With Stillinger-Weber (force field), we obtain for Hg4SeTe3 (space group Pm) a shear modulus (Hill average) of 15.25 GPa, a Young's modulus (Hill average) of 41.05 GPa, a Poisson's ratio (Hill average) of 0.346, a longitudinal speed of sound in a polycrystal of 2.820 km/s, a transverse speed of sound in a polycrystal of 1.369 km/s and an elastic Debye temperature of 143.9 K.